Simulation summary

beta-Si3N4 (P63/m), C on N's site, charge 0, spin 1/2, on the N site with 3 Si at a mean 1.73 Å, about C3h symmetry, nucleus: N with 3 Si at 1.73 Å, 5.79 Å from the atom with the most spin, mean of 2 alike by HSE06 hybrid DFT → a_iso(¹⁴N) 0.29 MHz, nitrogen-14 anisotropic hyperfine parameter (A∥ − a)/2 0.20 MHz, ¹⁴N nuclear quadrupole coupling constant -2.29 MHz, EFG asymmetry (V_xx − V_yy)/V_zz 0.00, spin density integrated over the atom's Voronoi cell 0.003 electrons, N_p↑ − N_p↓ in the atom's PAW sphere 0.002 electrons
wurtzite AlN (P6₃mc), As_Al center, charge -3, spin 1/2, about C1 symmetry, nucleus: N with 4 Al at 1.81 to 2.04 Å, 2.42 Å from the atom with the most spin by PBEsol on HSE06 geometries (remark: this charge is never the stable one) → a_iso(¹⁴N) 4.83 MHz, nitrogen-14 anisotropic hyperfine parameter (A∥ − a)/2 2.02 MHz, ¹⁴N nuclear quadrupole coupling constant 0.28 MHz, spin density integrated over the atom's Voronoi cell 0.041 electrons